Calculated properties

1. 3C-SiC [F-43m], Mg on Si's site, 3C polytype, charge -1, spin 1/2, about C3v symmetry, nucleus: Mg with 4 C at 2.06 to 2.20 Å, part of the defect, 2.2 Å from the atom with the most spin: hybrid DFT (HSE06) (remark: the isotropic part lacks core polarization) A_iso(²⁵Mg) 6.66 MHz, b(²⁵Mg) = (A∥ − a)/2 -3.30 MHz
2. theta-alumina [C2/m, monoclinic], Mg–Hf complex (Mg(Al)–Hf(Al)), charge -1, spin 1/2, on the Al site with 6 O at a mean 1.93 Å and the Al site with 6 O at a mean 1.93 Å, about C1 symmetry, nucleus: Mg with 6 O at 1.97 to 2.19 Å, part of the defect, 3.15 Å from the atom with the most spin: r2SCAN on HSE06 geometries (remark: the isotropic part lacks core polarization) A_iso(²⁵Mg) 0.09 MHz, b(²⁵Mg) = (A∥ − a)/2 -0.07 MHz
3. MgO [Fm-3m], Co on Mg's site, charge +2, spin 1/2, about D3d symmetry, nucleus: Mg with 6 O at 2.07 to 2.13 Å, 2.99 Å from the atom with the most spin, mean of 12 alike: DD-PBE0 on HSE06 geometries (remark: the isotropic part lacks core polarization) A_iso(²⁵Mg) -0.69 MHz, b(²⁵Mg) = (A∥ − a)/2 -0.25 MHz
4. C [Fd-3m], Mg on C's site next to interstitial H, charge +1, spin 1, about C3v symmetry, nucleus: Mg with 1 H at 1.58 Å and 10 C at 1.82 to 2.59 Å, part of the defect, 1.82 Å from the atom with the most spin: DD-PBE0 on HSE06 geometries (remark: the isotropic part lacks core polarization) A_iso(²⁵Mg) 14.2 MHz, b(²⁵Mg) = (A∥ − a)/2 3.19 MHz
5. baddeleyite-type hafnium oxide, S–Mg complex (S(O)–Mg(Hf)), charge +1, spin 1/2, on the O site with 3 Hf at a mean 2.08 Å, about C1 symmetry, nucleus: Mg with 6 O at 2.00 to 2.47 Å and 1 S at 2.43 Å, part of the defect, 2.43 Å from the atom with the most spin: PBEsol on HSE06 geometries (remark: this charge is never the stable one; the isotropic part lacks core polarization) A_iso(²⁵Mg) 1.00 MHz, b(²⁵Mg) = (A∥ − a)/2 -0.16 MHz
6. baddeleyite (zirconia), N–Mg complex (N(O)–Mg(Zr)), charge +2, spin 1/2, on the O site with 3 Zr at a mean 2.09 Å, about C1 symmetry, nucleus: Mg with 4 O at 1.94 to 2.03 Å and 1 N at 2.03 Å, part of the defect, 2.03 Å from the atom with the most spin: PBEsol on HSE06 geometries (remark: the isotropic part lacks core polarization) A_iso(²⁵Mg) -12.5 MHz, b(²⁵Mg) = (A∥ − a)/2 -1.39 MHz
7. wurtzite aluminum nitride, Mg–Mg complex (Mg(Al)–Mg(Al)), charge -1, spin 1/2, about Cs symmetry, nucleus: Mg with 4 N at 2.00 to 2.07 Å, part of the defect, 2.07 Å from the atom with the most spin: DD-PBE0 on HSE06 geometries (remark: the isotropic part lacks core polarization) A_iso(²⁵Mg) 4.59 MHz, b(²⁵Mg) = (A∥ − a)/2 -1.20 MHz
8. IGZO [P2/m, monoclinic], W–Mg complex (W(In)–Mg(Zn)), Ga and Zn ordered in rows, charge +2, spin 1/2, on the In site with 6 O at a mean 2.19 Å, about C1 symmetry, nucleus: Mg with 5 O at 1.95 to 2.18 Å, part of the defect, 3.6 Å from the atom with the most spin: PBEsol on HSE06 geometries (remark: sensitive to the k-mesh; the isotropic part lacks core polarization) A_iso(²⁵Mg) -0.06 MHz, b(²⁵Mg) = (A∥ − a)/2 -0.09 MHz
9. h-boron nitride [P63/mmc, hexagonal], H–Mg complex (H(i)–Mg(B)), at the measured lattice, charge -1, spin 1/2, about Cs symmetry, nucleus: Mg with 4 N at 1.95 to 2.25 Å and 1 H at 2.07 Å, part of the defect, 2.36 Å from the atom with the most spin: r2SCAN on HSE06 geometries (remark: this charge is never the stable one; the isotropic part lacks core polarization) A_iso(²⁵Mg) -52.8 MHz, b(²⁵Mg) = (A∥ − a)/2 -4.29 MHz
10. bixbyite indium oxide, Mo–Mg complex (Mo(In)–Mg(In)), charge +1, spin 1/2, on the In site with 6 O at a mean 2.18 Å and the In site with 6 O at a mean 2.19 Å, about C1 symmetry, nucleus: Mg with 5 O at 2.04 to 2.18 Å, part of the defect, 3.45 Å from the atom with the most spin: r2SCAN on HSE06 geometries (remark: the isotropic part lacks core polarization) A_iso(²⁵Mg) -0.52 MHz, b(²⁵Mg) = (A∥ − a)/2 -0.11 MHz
11. alpha-quartz silica [P3221, trigonal], Li–Mg complex (Li(i)–Mg(Si)), charge 0, spin 1/2, about C1 symmetry, nucleus: Mg with 4 O at 1.83 to 1.99 Å and 1 Li at 2.60 Å, part of the defect, 1.99 Å from the atom with the most spin: r2SCAN on HSE06 geometries (remark: the isotropic part lacks core polarization) A_iso(²⁵Mg) 2.88 MHz, b(²⁵Mg) = (A∥ − a)/2 -0.21 MHz
12. wurtzite zinc oxide [P63mc, hexagonal], Mg–Ag complex (Mg(Zn)–Ag(Zn)), charge 0, spin 1/2, about C1 symmetry, nucleus: Mg with 4 O at 1.92 to 1.96 Å, part of the defect, 3.37 Å from the atom with the most spin: PBEsol on HSE06 geometries (remark: the isotropic part lacks core polarization) A_iso(²⁵Mg) 0.35 MHz, b(²⁵Mg) = (A∥ − a)/2 -0.11 MHz